Simulation summary

formula & space group & case & method & average Si–O bond length over 4 bonds to the defect Si [Å] \\
\hline
monoclinic hafnium(IV) oxide & No. 14 & silicon substituting for hafnium complexed with a missing oxygen atom (Si$_{\mathrm{Hf}}$–v$_{\mathrm{O}}$), q = +2, at one 3-coordinate O site and one 4-coordinate O site, point group C1 & RPBE at r2SCAN's lattice & 1.697 \\
indium gallium zinc oxide & No. 10 & magnesium substituting for zinc complexed with silicon substituting for gallium (Mg$_{\mathrm{Zn}}$–Si$_{\mathrm{Ga}}$), C1-symmetry configuration with q = +1, row-wise Ga–Zn order & PBEsol at r2SCAN's lattice & 1.681 \\